With DD-r2SCANH with spin-orbit coupling, we obtain for chalcopyrite CdSnP2 in I-42d, tetragonal a calculated band gap of 1.20 eV. Measurements on it find a band gap of 1.17 eV (chalcopyrite, 298 K, direct).
With hybrid DFT (HSE06), we obtain for Tl2Si2O5 in Pbcn, orthorhombic a calculated band gap of 3.20 eV.